Calculated properties

## Ir (space group Fm-3m), cleavage through a sheet of Hf on Ir sites in the (111) plane, 3.91 Hf per nm² or 1 per 4 primitive cells of the plane, neutral cell, cut between atomic planes 2.22 Å apart
RPBE on rescaled r2SCAN geometries results
remark: the same calculation in r2SCAN missed its lab check
change in the relaxed work of separation per Hf atom (its segregation energy from the crystal to the new surface, negative if it embrittles): -0.04 eV
relative change in the relaxed work of separation (from the pure crystal's): -0.7 %